DFT results

HSE06-D3(BJ)//r2SCAN+rVV10 gives the reaction [C2H3O2]* + MoF6 → F* + [C2H3O2]MoF5 at a full inhibitor layer of acetic acid (bound by AcOH + OH* → C2H3O2* + H2O; 3.4 per nm²), less one molecule per cell, on amorphous SiO2 film surface with an areal OH density of 4.1/nm² (1.45 nm² cell) (remark: not checked against measurements; from a constrained structure, not a true saddle; one patch of a glass that a learned potential made; the slab has a lower form) a transition-state energy (relative to the separated reactants) of 0.69 eV and an activation barrier (from the adsorbed state) of 0.94 eV.
rev-vdW-DF2//r2SCAN+rVV10 predicts that the etch step (*N)2(*NH)Si(NH2) + HF(g) + HF(g) → (*N)(*NH)SiF(NH2) + *NH + HF(g) (HF breaking the Si-N back bond (to *N), with a second HF as the proton's relay) on a-Si3N4 with 4.3 NH2/nm² and 4.3 NH/nm² (at the Si that starts bonded to N at 1.71, N at 1.71, N at 1.81 and N at 1.85 Å, whose 1.81 Å bond breaks, 1.16 nm² cell) (remark: r2SCAN+rVV10 missed its lab check on barriers; a higher saddle may lie on the way; its edge-sharing tetrahedra may be unusually reactive; one patch of a glass that a learned potential made; one site of one small amorphous model; the surface is metastable, as it has a lower form) has a transition-state energy (relative to the separated reactants) of -0.18 eV and a reverse barrier (from the adsorbed products) of 1.30 eV.
r2SCAN+rVV10 predicts that the reaction [I]* + Hf(NMe2)4 → NMe2* + [I]Hf(NMe2)3 (Hf(NMe2)4 = tetrakis(dimethylamido)hafnium) at a full inhibitor layer of iodoethane (bound by EtI → C2H5* + I*; 2.7 per nm²), less one molecule per cell, on clean copper (111) surface (1.48 nm² cell) (remark: not checked against measurements) has a transition-state energy (relative to the separated reactants) of 0.14 eV, an activation barrier (from the adsorbed state) of 1.24 eV, a reaction energy (from the separated reactants to the adsorbed products) of -0.32 eV and a reaction energy (from the separated reactants to the separated products) of 0.61 eV.
optB88-vdW//r2SCAN+rVV10 gives the reaction [C4H9S]* + Ru(chd)(CO)3 → [C4H9S]Ru(chd)(CO)2* + CO (Ru(chd)(CO)3 = tricarbonyl(1,3-cyclohexadiene)ruthenium) at a full inhibitor layer of butanethiol (bound by BuSH → C4H9S* + ½ H2; 5.7 per nm²) on clean ruthenium (0001) surface (1.57 nm² cell) (remark: not checked against measurements; from a constrained structure, not a true saddle) a transition-state energy (relative to the separated reactants) of 5.81 eV and an activation barrier (from the adsorbed state) of 6.42 eV.
optB88-vdW//r2SCAN+rVV10 predicts that the reaction Hf(NMe2)4 → HfC8H24N4(H)* (in which the surface's O-H bond parts, with what it took from the surface in brackets; Hf(NMe2)4 = tetrakis(dimethylamido)hafnium) at a full inhibitor layer of ethanol (bound by EtOH + OH* → C2H5O* + H2O; 5.9 per nm²) on amorphous HfO2 film surface with an areal OH density of 6.7/nm² (1.19 nm² cell) (remark: not checked against measurements; one patch of a glass that a learned potential made) has a transition-state energy (relative to the separated reactants) of 1.31 eV, an activation barrier (from the adsorbed state) of 2.40 eV and a shift of the transition-state energy by the inhibitor (inhibited less uninhibited surface, each at its best site) of 3.59 eV.
rev-vdW-DF2//r2SCAN+rVV10 predicts that the reaction Mo(C6H6)2 → C12H11Mo* + H* (by C-H scission) at a full inhibitor layer of butanethiol (bound by BuSH → C4H9* + S* + ½ H2; 2.7 per nm²) on clean tungsten (110) surface (1.48 nm² cell) (remark: not checked against measurements; a structure isn't fully relaxed; from a constrained structure, not a true saddle; the inhibitors move aside, over an unknown barrier; the top may be a constrained point on the way into the layer; the true top may be higher) has a transition-state energy (relative to the separated reactants) of 1.39 eV and a shift of the transition-state energy by the inhibitor (inhibited less uninhibited surface, each at its best site) of 4.59 eV.
optB88-vdW//r2SCAN+rVV10 gives the reaction Ru(tmm)(CO)3 → Ru(tmm)(CO)2* + CO (Ru(tmm)(CO)3 = tricarbonyl(trimethylenemethane)ruthenium) at a full inhibitor layer of acetylacetone (enol) (bound by Hacac + OH* → C5H7O2* + H2O; 3.6 per nm²), less one molecule per cell, on amorphous Al2O3 film surface with an areal OH density of 7.2/nm² (1.11 nm² cell) (remark: not checked against measurements; an unconfirmed saddle; one patch of a glass that a learned potential made; the slab has a lower form) a transition-state energy (relative to the separated reactants) of 1.46 eV, an activation barrier (from the adsorbed state) of 2.07 eV and a shift of the transition-state energy by the inhibitor (inhibited less uninhibited surface, each at its best site) of 0.90 eV.
RPBE//r2SCAN+rVV10 gives the reaction O-H* + MoOF4 → O-MoOF3* + HF on O-terminated TiN(111) with 1 ML O on the sites of the next N layer and H on 1/3 of the O atoms (0.93 nm² cell) (remark: r2SCAN+rVV10 missed its lab check on barriers) a transition-state energy (relative to the separated reactants) of 0.13 eV.
HSE06-D3(BJ)//r2SCAN+rVV10 gives the etch step (*Si)3Si• + BCl3(g) → (*Si)3SiCl + BCl2(g) (the dangling bond taking Cl from BCl3) on Si(111), with one H on each top Si atom (1.15 nm² cell) (remark: this method missed its lab check on barriers; semilocal DFT tends to lower or remove radicals' barriers) a transition-state energy (relative to the separated reactants) of 0.65 eV and a reverse barrier (from the adsorbed products) of 0.13 eV.